[r2SCAN] Ba5Zn2(BO3)4F2 in C2/c: electrons per atom (filled shells, O 2p) = 5.2, band centre from the valence band top (filled shells, O 2p) = -2.63 eV, electrons per atom (filled shells, F 2p) = 5.8, band centre from the valence band top (filled shells, F 2p) = -3.43 eV